We ran PBE on rhombohedral Ta$_2$LiNaO$_6$ [R3] ((10-10) biaxial strain, ε = -3%) and found that its volume is 11.2 Å³/atom.

We ran PBEsol on Pb$_2$Ir$_2$O$_7$ pyrochlore ((111) biaxial strain, ε = +2%) and found that its energy relative to the unstrained cell is 10.04 meV/atom and its mean in-plane stress, positive in tension is 6.728 GPa.

When Pb2TiTaO6 [P4/mmm] is calculated with MACE-MPA-0 (machine-learned potential), the elastic constant C44 is 65.07 GPa.

We ran PET-OMat-S (machine-learned potential) on a sheet of PbSe (-1% uniaxial strain in its plane, at right angles to a shortest lattice vector) and found that its lowest optical phonon at the zone centre (negative if imaginary) is 28.73 cm⁻¹.

We ran SCAN on a sheet of C (+3.2% biaxial strain in its plane) (remark: doubtful) and found that its work function is 4.52 eV.

We ran r²SCAN+rVV10 on CaPb [I4/mmm] (on the lattice of CaIn) and found that its density of states within about 0.4 eV of the Fermi level is 0.458 states/eV per atom.

When tetragonal NbYO$_4$ [P-4m2] is calculated with LDA (remark: doubtful), the hole mass (harmonic mean over directions) is 1.317 m_e.

We ran EAM (force field) on tetragonal Ag$_4$Ni$_3$ [I4/mmm] and found that its volume is 14.9 Å³/atom.

We ran PBEsol on LiFeP [P4/nmm] (+4.5% uniaxial strain along [110]) and found that its calculated band gap is 0.00 eV.

When cubic TaGe [F-43m] is calculated with PBEsol+SOC, the formation energy is 1.10 eV/atom.

We ran PBEsol on cubic ZnTi [Pm-3m] (keeping the MnZn lattice) and found that its elastic constant C12 is 231.2 GPa and its elastic constant C44 is 164.6 GPa.

When monoclinic CuSb$_4$AlTe$_8$ [C2/m] (+2% strain along [010], no Poisson relaxation) is calculated with rev-vdW-DF2, the energy relative to the unstrained cell is 2.345 meV/atom and the uniaxial stress, positive in tension is 1.265 GPa.

When orthorhombic GeSi$_2$O$_6$ [C222] (under uniaxial strain of +1.5% in the [010] direction) is calculated with PBE, the energy relative to the unstrained cell is 0.799 meV/atom and the uniaxial stress, positive in tension is 1.243 GPa.

When trigonal MoWSeTe$_3$ [P3m1] ((0001) biaxial strain, ε = -2.4%) is calculated with rev-vdW-DF2, the strain normal to the (0001) plane is 1.199 %.

We ran LDA on PtTe2 [P-3m1] and found that its density of states within about 0.2 eV of the Fermi level is 0.428 states/eV per atom.

When monoclinic SnGe$_6$Si [Cm] is calculated with LAK (remark: doubtful: so small a gap may close between the k-points), the calculated band gap is 0.09 eV.

When Fe2PtNi [Pmm2] (-1.5% biaxial strain in the (010) plane) is calculated with EAM (force field), the energy relative to the unstrained cell is 5.280 meV/atom and the mean in-plane stress, positive in tension is -5.000 GPa.

When tetragonal Ga$_4$Cu$_3$Ba [P4/mmm] ((001) biaxial strain, ε = +1%) is calculated with PBE, the density of states within about 0.2 eV of the Fermi level is 0.452 states/eV per atom, the energy relative to the unstrained cell is 0.989 meV/atom and the mean in-plane stress, positive in tension is 0.855 GPa.

When ScAlN2 [R-3m] (-1% biaxial strain in the (11-20) plane) is calculated with PET-OMat-S (machine-learned potential), the energy relative to the unstrained cell is 3.181 meV/atom and the mean in-plane stress, positive in tension is -5.101 GPa.

When rhombohedral B$_4$P$_2$AsSb [R3m] is calculated with GFN1-xTB (tight binding), the lowest optical phonon at the zone centre (negative if imaginary) is 81.73 cm⁻¹.

We ran PBEsol on monoclinic SnSi$_3$O$_8$ [P2/m] ((001) biaxial strain, ε = +1.6%) and found that its calculated band gap is 2.83 eV.

We ran PBE on NbTi3Si4 [Pmmm] and found that its lattice constant a is 3.589 Å, its lattice constant b is 4.387 Å, its lattice constant c is 7.593 Å, its density is 4.845 g/cm³ and its mean distance to the nearest neighbour is 2.604 Å.

We ran PET-MAD-S 1.6 (machine-learned potential) on HfMoCN [P3m1] and found that its elastic constant C44 is 138.0 GPa.

We ran PBEsol on monoclinic Al$_3$InZn$_2$O$_8$ [Cm] (remark: doubtful) and found that its hole mass (harmonic mean over directions) is 1.242 m_e.